## PbBiO2F (Cm)
r²SCAN results
magnetic moment per atom: 0.0 μB per atom

## LiSbS2 (Cc)
r2SCAN+rVV10 results
magnetic moment per atom: 0.0 μB per atom

## tetragonal Zn2IrRu (#123)
r²SCAN results
magnetic moment per atom: 0.5 μB per atom

## hexagonal Ir3ZrB4 (#176)
GGA-PBE results
magnetic moment per atom: 0.0 μB per atom

## orthorhombic Hg2S (#63)
r2SCAN+rVV10 results
magnetic moment per atom: 0.0 μB per atom

## orthorhombic RhV (#65)
r²SCAN results
magnetic moment per atom: 0.0 μB per atom

## cubic TlF3 (#227)
r²SCAN results
magnetic moment per atom: 0.0 μB per atom

## monoclinic FeBi2KO6 (#4)
r²SCAN results
magnetic moment per atom: 0.0 μB per atom

## orthorhombic LiNO3·3H2O (#63)
r2SCAN+D4 results
magnetic moment per atom: 0.0 μB per atom

## HfSnSe2S (Pmn21)
HSE06+D3 results
magnetic moment per atom: 0.0 μB per atom

## orthorhombic PdK2O2 (#71)
r2SCAN+rVV10 results
magnetic moment per atom: 0.0 μB per atom

## trigonal K2GeF6
r2SCAN0 results
magnetic moment per atom: 0.0 μB per atom